DFT results

Zr$_2$Nb$_4$C$_3$ in P-3m1, trigonal by DFT-PBE → enthalpy of formation -0.56 eV per atom
ZrNb$_4$N$_5$ in Immm, orthorhombic by PBE+SOC (remark: doubtful: it includes the strain energy of another functional's geometry) → enthalpy of formation -1.34 eV per atom
Hf4Al3 in P6/mmm by DFT-PBEsol → enthalpy of formation -0.40 eV per atom
Cd$_4$Zn$_2$SSe$_5$ in P3m1, trigonal by LAK (remark: doubtful: it includes the strain energy of another functional's geometry) → enthalpy of formation -0.84 eV per atom